Compound & Space group & System & Method & Remark & Result & experiment \\
\hline
KCuCl2 & I-42d & -1.5% biaxial strain in the (001) plane & HSE06+BSE & - & binding energy of the lowest Q = 0 exciton 0.689 eV; lowest bright exciton energy 2.424 eV & - \\
rhombohedral ScTlF6 & R-3 & at a pressure of 20 GPa & HSE06+BSE & - & binding energy of the lowest Q = 0 exciton 1.135 eV; lowest bright exciton energy 5.534 eV; n_BSE(589 nm) 1.756 & - \\
tetragonal silicon disulfide & I-42d & +0.8% biaxial strain parallel to (001) & G0W0+BSE & - & binding energy of the lowest Q = 0 exciton 0.289 eV; lowest bright exciton energy 4.621 eV; n_BSE(589 nm) 2.387 & - \\
CsSrCO3F & P-6m2 & +1.5% biaxial strain in the (11-20) plane, other dimensions held & HSE06+BSE & - & binding energy of the lowest Q = 0 exciton 1.882 eV; n_BSE(589 nm) 1.652 & - \\
tetragonal CuNa5O2Te & P4/mmm & - & G0W0+BSE & - & binding energy of the lowest Q = 0 exciton 1.589 eV & - \\
SrAl2Si2O8 & P-3 & on the lattice of BaAl2Si2O8 & HSE06+BSE & - & binding energy of the lowest Q = 0 exciton 1.009 eV; lowest bright exciton energy 5.512 eV; n_BSE(589 nm) 1.650 & unstrained SrAl2Si2O8 (phase not stated): refractive index = 1.582 (at 589 nm, middle principal value) \\
orthorhombic BeHF & I212121 & - & HSE06+BSE & - & binding energy of the lowest Q = 0 exciton 1.759 eV; lowest bright exciton energy 5.867 eV; n_BSE(589 nm) 1.565 & - \\
Ca4TeSeF4 & Cmmm & +3% biaxial strain in the (001) plane & HSE06+BSE & - & binding energy of the lowest Q = 0 exciton 0.629 eV & - \\
SnHfSiGeO7 & P1 & - & HSE06+BSE & - & binding energy of the lowest Q = 0 exciton 0.555 eV; lowest bright exciton energy 3.598 eV; n_BSE(589 nm) 2.119 & - \\
fluorite-type SrCl2 & Fm-3m & - & HSE06+BSE & - & binding energy of the lowest Q = 0 exciton 0.727 eV; n_BSE(589 nm) 1.859 & refractive index = 1.65 (at 589 nm) \\
BaMgB2O5 & C2 & +1% biaxial strain in the (100) plane & HSE06+BSE & - & binding energy of the lowest Q = 0 exciton 0.915 eV; lowest bright exciton energy 5.469 eV; n_BSE(589 nm) 1.742 & - \\
β-ZrBaP2O8 & - & - & HSE06+BSE & - & binding energy of the lowest Q = 0 exciton 1.100 eV; lowest bright exciton energy 5.062 eV; n_BSE(589 nm) 1.792 & - \\
ZnB2GeO6 & R-3 & - & HSE06+BSE & - & binding energy of the lowest Q = 0 exciton 0.578 eV; lowest bright exciton energy 5.666 eV; n_BSE(589 nm) 1.930 & - \\
orthorhombic tridymite (silicon dioxide) & C2221 & uniaxial strain ε = +0.8% along [100] & HSE06+BSE & - & binding energy of the lowest Q = 0 exciton 1.341 eV; n_BSE(589 nm) 1.523 & unstrained SiO2 (cristobalite): refractive index = 1.487 (at 589 nm); unstrained SiO2 (α-quartz, P3121): exciton binding energy = 0.6 eV (single crystal, approximate, absorption edge minus first exciton peak) \\
rhombohedral ScK2RbCl6 & R-3 & - & HSE06+BSE & - & binding energy of the lowest Q = 0 exciton 2.373 eV; lowest bright exciton energy 3.902 eV; n_BSE(589 nm) 1.740 & - \\
GaVO4 & Cmcm & - & HSE06+BSE & - & binding energy of the lowest Q = 0 exciton 1.087 eV; lowest bright exciton energy 3.805 eV; n_BSE(589 nm) 2.167 & - \\
fluorite calcium fluoride & - & - & HSE06+BSE & - & binding energy of the lowest Q = 0 exciton 1.395 eV; n_BSE(589 nm) 1.504 & exciton binding energy = 1 eV (single crystal, from exciton peak to conduction band bottom, spectra accuracy about 0.6 eV, X-ray emission/quantum yield spectra), refractive index = 1.43 (typical value) \\
rhombohedral K2H6GeO6 & R-3 & - & HSE06+BSE & - & binding energy of the lowest Q = 0 exciton 1.075 eV; lowest bright exciton energy 5.325 eV; n_BSE(589 nm) 1.670 & - \\
shcherbinaite (vanadia) & - & +3% biaxial strain parallel to (100) & HSE06+BSE & - & binding energy of the lowest Q = 0 exciton 1.367 eV; lowest bright exciton energy 2.977 eV & - \\
tetragonal Pt2Rb3KH4 & P-4m2 & uniaxial strain ε = -1.6% along [100] & HSE06+BSE & - & binding energy of the lowest Q = 0 exciton 1.326 eV & - \\
monoclinic CdCaH2O2F2 & Pm & - & HSE06+BSE & - & binding energy of the lowest Q = 0 exciton 1.115 eV; lowest bright exciton energy 3.944 eV; n_BSE(589 nm) 1.652 & - \\
rhombohedral ScLuB2O6 & R-3 & uniaxial strain ε = -0.5% along [0001] & HSE06+BSE & doubtful & binding energy of the lowest Q = 0 exciton 0.978 eV; lowest bright exciton energy 5.619 eV; n_BSE(589 nm) 1.916 & - \\
tetragonal ScSr2SbO6 & I4/m & - & HSE06+BSE & - & binding energy of the lowest Q = 0 exciton 0.604 eV; n_BSE(589 nm) 1.976 & - \\
powellite (calcium molybdate) & - & +0.5% biaxial strain parallel to (110) & HSE06+BSE & - & binding energy of the lowest Q = 0 exciton 1.445 eV; lowest bright exciton energy 3.959 eV; n_BSE(589 nm) 2.073 & unstrained CaMoO4 (powellite, tetragonal, I41/a): refractive index = 1.974 (at 589 nm) \\
orthorhombic B4PN3 & Imm2 & - & G0W0+BSE & - & binding energy of the lowest Q = 0 exciton 0.344 eV; lowest bright exciton energy 3.221 eV; n_BSE(589 nm) 2.478 & - \\
orthorhombic KNbO3 (potassium niobium oxide) & Amm2 & +1.2% biaxial strain parallel to (001) & HSE06+BSE & - & binding energy of the lowest Q = 0 exciton 0.454 eV; lowest bright exciton energy 3.837 eV; n_BSE(589 nm) 2.363 & unstrained KNbO3 (Amm2): refractive index = 2.23 \\
3R-copper(I) aluminate & - & - & HSE06+BSE & doubtful: the reference from which the result counts may be unsound & binding energy of the lowest Q = 0 exciton 0.548 eV & - \\
orthorhombic CClF3 (R-13) & Cmc21 & at a pressure of 4 GPa & HSE06+BSE & - & binding energy of the lowest Q = 0 exciton 3.651 eV; lowest bright exciton energy 7.197 eV; n_BSE(589 nm) 1.595 & - \\
Ca2NH & R-3m & - & G0W0+BSE & - & binding energy of the lowest Q = 0 exciton 0.421 eV; lowest bright exciton energy 2.962 eV; n_BSE(589 nm) 2.427 & - \\
trigonal lithium hexafluorozirconate & - & - & G0W0+BSE & - & binding energy of the lowest Q = 0 exciton 3.216 eV; lowest bright exciton energy 9.252 eV; n_BSE(589 nm) 1.502 & - \\
cubic Sr2AlNbO6 (strontium aluminum niobate) & Fm-3m & +1.6% [110] uniaxial strain, lateral dimensions fixed & HSE06+BSE & - & binding energy of the lowest Q = 0 exciton 0.719 eV; n_BSE(589 nm) 2.198 & - \\
magnesite (magnesium carbonate) & R-3c & - & HSE06+BSE & - & binding energy of the lowest Q = 0 exciton 3.390 eV; lowest bright exciton energy 5.752 eV; n_BSE(589 nm) 1.712 & refractive index = 1.634 (calcite type, geometric mean of ordinary (twice) and extraordinary indices) \\